Calculated properties

crystal, space group, system, method, remark, result
ScSr2TaO6, "Pmm2, no. 25", +1.5% axial strain in the [100] direction, PET-OMat-S (machine-learned potential), -, strain energy per atom 2.492 meV per atom; uniaxial tensile stress (negative in compression) 3.864 GPa
BiSb3Se2Te4, -, "two-dimensional (2D) nanosheet, uniaxial strain of -0.8% in the sheet plane, transverse to the shortest primitive vector", GGA-PBEsol, -, "strain energy per atom 0.496 meV per atom; in-plane uniaxial stress (+ tensile, − compressive) -0.523 N/m"
In2PAs, "P-4m2, no. 115", +0.75% axial strain in the [001] direction, LDA, -, strain energy per atom 0.261 meV per atom; uniaxial tensile stress (negative in compression) 0.418 GPa
GeSi2N4, "Cc, no. 9", -0.8% axial strain in the [100] direction, GGA-PBE, -, strain energy per atom 0.466 meV per atom; uniaxial tensile stress (negative in compression) -1.716 GPa
Sc3InAlN5, "Imm2, no. 44", "+1.5% biaxial strain parallel to (001), zero out-of-plane strain", GGA-PBE, -, strain energy per atom 7.150 meV per atom; average in-plane stress (tensile positive) 6.822 GPa
rock-salt tin monophosphide, "Fm-3m, no. 225", -4.5% axial strain in the [001] direction, vdW-DF2, doubtful, strain energy per atom 17.72 meV per atom
Y2ScInN4, "R3m, no. 160", "(0001) biaxial strain, ε = -3.6%", SevenNet-l3i5 (machine-learned potential), -, strain energy per atom 41.89 meV per atom; average in-plane stress (tensile positive) -14.25 GPa
RbSn2AsBr2, "P-6m2, no. 187", shear strain of +2.25% between the [1-100] and [11-20] directions, GGA-PBEsol, -, strain energy per atom 0.383 meV per atom; shear stress 0.179 GPa